First-principles data

Sr4Mn3O10 (space group Cmce, No. 64)
functional: r2SCAN+U
vibrational free energy (50 K): 62 meV/atom
vibrational free energy (100 K): 60 meV/atom
vibrational free energy (200 K): 50 meV/atom
vibrational free energy (298 K): 32 meV/atom
vibrational free energy (600 K): -60 meV/atom
vibrational free energy (1000 K): -238 meV/atom

GdMoO4Cl (space group C2/m, No. 12)
functional: DFT (r2SCAN)
vibrational free energy (50 K): 60 meV/atom
vibrational free energy (100 K): 57 meV/atom
vibrational free energy (200 K): 43 meV/atom
vibrational free energy (298 K): 21 meV/atom
vibrational free energy (600 K): -85 meV/atom
vibrational free energy (1000 K): -281 meV/atom

Sr4Cu2Fe3O8Se2 (space group I4/mmm, No. 139)
functional: DFT (r2SCAN)
vibrational free energy (50 K): 46 meV/atom
vibrational free energy (100 K): 43 meV/atom
vibrational free energy (200 K): 28 meV/atom
vibrational free energy (298 K): 4 meV/atom
vibrational free energy (600 K): -109 meV/atom
vibrational free energy (1000 K): -317 meV/atom

Ba2Pd(AsO4)2 (space group C2/m)
functional: DFT (r2SCAN)
vibrational free energy (50 K): 65 meV/atom
vibrational free energy (100 K): 62 meV/atom
vibrational free energy (200 K): 49 meV/atom
vibrational free energy (298 K): 28 meV/atom
vibrational free energy (600 K): -72 meV/atom
vibrational free energy (1000 K): -259 meV/atom

PbFCl-type CaHCl (space group P4/nmm)
functional: DFT (r2SCAN)
vibrational free energy (50 K): 79 meV/atom
vibrational free energy (100 K): 77 meV/atom
vibrational free energy (200 K): 66 meV/atom
vibrational free energy (298 K): 46 meV/atom
vibrational free energy (600 K): -46 meV/atom
vibrational free energy (1000 K): -221 meV/atom

MnIn2SeS3 (space group P1, No. 1)
functional: r2SCAN+rVV10
vibrational free energy (50 K): 33 meV/atom
vibrational free energy (100 K): 29 meV/atom
vibrational free energy (200 K): 8 meV/atom
vibrational free energy (298 K): -22 meV/atom
vibrational free energy (600 K): -158 meV/atom
vibrational free energy (1000 K): -397 meV/atom

Y3ONTe2 (space group Pnma, No. 62)
functional: DFT (r2SCAN)
vibrational free energy (50 K): 41 meV/atom
vibrational free energy (100 K): 37 meV/atom
vibrational free energy (200 K): 19 meV/atom
vibrational free energy (298 K): -9 meV/atom
vibrational free energy (600 K): -134 meV/atom
vibrational free energy (1000 K): -359 meV/atom

O3-NaScO2
functional: DFT (r2SCAN)
vibrational free energy (50 K): 62 meV/atom
vibrational free energy (100 K): 61 meV/atom
vibrational free energy (200 K): 54 meV/atom
vibrational free energy (298 K): 39 meV/atom
vibrational free energy (600 K): -44 meV/atom
vibrational free energy (1000 K): -210 meV/atom

YBiO4 (space group C2/c, No. 15)
functional: DFT (r2SCAN)
vibrational free energy (50 K): 60 meV/atom
vibrational free energy (100 K): 59 meV/atom
vibrational free energy (200 K): 48 meV/atom
vibrational free energy (298 K): 30 meV/atom
vibrational free energy (600 K): -62 meV/atom
vibrational free energy (1000 K): -241 meV/atom

TiFeIrAl (space group F-43m, No. 216)
functional: DFT (r2SCAN)
vibrational free energy (50 K): 47 meV/atom
vibrational free energy (100 K): 45 meV/atom
vibrational free energy (200 K): 34 meV/atom
vibrational free energy (298 K): 14 meV/atom
vibrational free energy (600 K): -87 meV/atom
vibrational free energy (1000 K): -280 meV/atom

monazite-type CaSeO4
functional: DFT (r2SCAN)
vibrational free energy (50 K): 72 meV/atom
vibrational free energy (100 K): 70 meV/atom
vibrational free energy (200 K): 59 meV/atom
vibrational free energy (298 K): 41 meV/atom
vibrational free energy (600 K): -49 meV/atom
vibrational free energy (1000 K): -222 meV/atom

Ca2PtGe3 (space group P6/mmm, No. 191)
functional: DFT (r2SCAN)
vibrational free energy (50 K): 27 meV/atom
vibrational free energy (100 K): 22 meV/atom
vibrational free energy (200 K): 1 meV/atom
vibrational free energy (298 K): -32 meV/atom
vibrational free energy (600 K): -176 meV/atom
vibrational free energy (1000 K): -427 meV/atom